## ZnPt12Rh3 (space group P4/mmm, tetragonal)
DFT-r2SCAN results
intraband plasma frequency: 5.16 eV
v_F,rms: 3.52 ×10⁵ m/s
figure of merit ρ_0λ: 7.69 ×10⁻¹⁶ Ω m²
smallest intraband plasma frequency: 3.82 eV
ħω_p (max): 5.71 eV
electrical resistivity times electron mean free path (ρ·λ) for transport along the best axis: 6.38 ×10⁻¹⁶ Ω m²

## La5CaSe8 (space group I-4, tetragonal)
r2SCAN+rVV10 results
intraband plasma frequency: 1.43 eV
v_F,rms: 1.85 ×10⁵ m/s
figure of merit ρ_0λ: 46.6 ×10⁻¹⁶ Ω m²
smallest intraband plasma frequency: 1.40 eV
ħω_p (max): 1.48 eV
electrical resistivity times electron mean free path (ρ·λ) for transport along the best axis: 44.7 ×10⁻¹⁶ Ω m²

## In4RuNiSr2 (space group Amm2, orthorhombic)
DFT-r2SCAN results
intraband plasma frequency: 3.73 eV
v_F,rms: 4.73 ×10⁵ m/s
figure of merit ρ_0λ: 17.7 ×10⁻¹⁶ Ω m²
smallest intraband plasma frequency: 2.55 eV
ħω_p (max): 4.62 eV
electrical resistivity times electron mean free path (ρ·λ) for transport along the best axis: 11.7 ×10⁻¹⁶ Ω m²

## Au5Ag4Pd4 (space group I4/m, tetragonal)
DFT-r2SCAN results
intraband plasma frequency: 5.24 eV
v_F,rms: 7.80 ×10⁵ m/s
figure of merit ρ_0λ: 15.1 ×10⁻¹⁶ Ω m²
smallest intraband plasma frequency: 5.00 eV
ħω_p (max): 5.35 eV
electrical resistivity times electron mean free path (ρ·λ) for transport along the best axis: 14.6 ×10⁻¹⁶ Ω m²

## MnPdAs6 (space group C2/m)
DFT-r2SCAN results
intraband plasma frequency: 2.87 eV
v_F,rms: 3.85 ×10⁵ m/s
figure of merit ρ_0λ: 25.7 ×10⁻¹⁶ Ω m²
smallest intraband plasma frequency: 2.75 eV
ħω_p (max): 3.02 eV
electrical resistivity times electron mean free path (ρ·λ) for transport along the best axis: 23.4 ×10⁻¹⁶ Ω m²

## MoV5Ge2 (space group P-4m2, tetragonal)
DFT-r2SCAN results
intraband plasma frequency: 2.85 eV
v_F,rms: 1.89 ×10⁵ m/s
figure of merit ρ_0λ: 13.0 ×10⁻¹⁶ Ω m²
smallest intraband plasma frequency: 2.48 eV
ħω_p (max): 3.02 eV
electrical resistivity times electron mean free path (ρ·λ) for transport along the best axis: 11.8 ×10⁻¹⁶ Ω m²

## Zr4AuC2Bi (space group P-6m2, hexagonal)
DFT-r2SCAN results
intraband plasma frequency: 3.57 eV
v_F,rms: 3.71 ×10⁵ m/s
figure of merit ρ_0λ: 15.7 ×10⁻¹⁶ Ω m²
smallest intraband plasma frequency: 2.66 eV
ħω_p (max): 3.95 eV
electrical resistivity times electron mean free path (ρ·λ) for transport along the best axis: 13.3 ×10⁻¹⁶ Ω m²

## Al5Ir (space group I4/mcm, tetragonal)
DFT-r2SCAN results
intraband plasma frequency: 2.46 eV
v_F,rms: 3.89 ×10⁵ m/s
figure of merit ρ_0λ: 34.3 ×10⁻¹⁶ Ω m²
smallest intraband plasma frequency: 2.20 eV
ħω_p (max): 2.59 eV
electrical resistivity times electron mean free path (ρ·λ) for transport along the best axis: 31.9 ×10⁻¹⁶ Ω m²

## PtKCl6 (space group C2/c, monoclinic)
r2SCAN+rVV10 results
intraband plasma frequency: 0.98 eV
v_F,rms: 1.30 ×10⁵ m/s
figure of merit ρ_0λ: 74.3 ×10⁻¹⁶ Ω m²
smallest intraband plasma frequency: 0.67 eV
ħω_p (max): 1.18 eV
electrical resistivity times electron mean free path (ρ·λ) for transport along the best axis: 58.0 ×10⁻¹⁶ Ω m²

## Ba3CaPd8 (space group R3m)
DFT-r2SCAN results
intraband plasma frequency: 2.27 eV
v_F,rms: 3.36 ×10⁵ m/s
figure of merit ρ_0λ: 40.9 ×10⁻¹⁶ Ω m²
smallest intraband plasma frequency: 2.19 eV
ħω_p (max): 2.42 eV
electrical resistivity times electron mean free path (ρ·λ) for transport along the best axis: 32.5 ×10⁻¹⁶ Ω m²

## AlVNb6 (space group Cmmm, orthorhombic)
DFT-r2SCAN results
intraband plasma frequency: 4.09 eV
v_F,rms: 3.45 ×10⁵ m/s
figure of merit ρ_0λ: 11.1 ×10⁻¹⁶ Ω m²
smallest intraband plasma frequency: 3.52 eV
ħω_p (max): 5.02 eV
electrical resistivity times electron mean free path (ρ·λ) for transport along the best axis: 7.23 ×10⁻¹⁶ Ω m²

## Zn5Ag4Pt (space group P4/mmm, tetragonal)
DFT-r2SCAN results
intraband plasma frequency: 7.99 eV
v_F,rms: 12.7 ×10⁵ m/s
figure of merit ρ_0λ: 10.1 ×10⁻¹⁶ Ω m²
smallest intraband plasma frequency: 7.76 eV
ħω_p (max): 8.43 eV
electrical resistivity times electron mean free path (ρ·λ) for transport along the best axis: 10.1 ×10⁻¹⁶ Ω m²

## NiCu4Sn (space group Pmmn)
DFT-r2SCAN results
intraband plasma frequency: 6.11 eV
v_F,rms: 6.63 ×10⁵ m/s
figure of merit ρ_0λ: 9.25 ×10⁻¹⁶ Ω m²
smallest intraband plasma frequency: 5.80 eV
ħω_p (max): 6.54 eV
electrical resistivity times electron mean free path (ρ·λ) for transport along the best axis: 8.82 ×10⁻¹⁶ Ω m²

## ZnLaSi (space group I-4m2, tetragonal)
DFT-r2SCAN results
intraband plasma frequency: 2.94 eV
v_F,rms: 4.10 ×10⁵ m/s
figure of merit ρ_0λ: 24.7 ×10⁻¹⁶ Ω m²
smallest intraband plasma frequency: 2.89 eV
ħω_p (max): 3.05 eV
electrical resistivity times electron mean free path (ρ·λ) for transport along the best axis: 23.3 ×10⁻¹⁶ Ω m²

## Pt2Fe3 (space group I4/mmm, tetragonal)
DFT-r2SCAN results
intraband plasma frequency: 6.04 eV
v_F,rms: 6.14 ×10⁵ m/s
figure of merit ρ_0λ: 11.0 ×10⁻¹⁶ Ω m²
smallest intraband plasma frequency: 5.44 eV
ħω_p (max): 6.31 eV
electrical resistivity times electron mean free path (ρ·λ) for transport along the best axis: 9.11 ×10⁻¹⁶ Ω m²

## CrNiRuAl (space group F-43m)
DFT-r2SCAN results
intraband plasma frequency: 2.07 eV
v_F,rms: 2.18 ×10⁵ m/s
figure of merit ρ_0λ: 27.1 ×10⁻¹⁶ Ω m²
spin polarization P of the electric current: 100 %